crystal  space group  system  theory  result
BeSiSe3  Cc  -  hybrid DFT (HSE06)  calculated direct gap Eg^dir 2.06 eV
Cu2InGaO4  P-3m1  (11-20) surface  DFT (r2SCAN)  surface energy per unit area 0.86 J m-2
Al3IrTa2  P63/mmc  (10-10) surface  DFT (r2SCAN)  surface energy per unit area 2.02 J m-2
LaP  P63/mmc  temperature: 900, bands: hse06, carriers: electrons, doping: 19  perturbation theory (r2SCAN)  electronic dielectric constant supplied to AMSET 15.6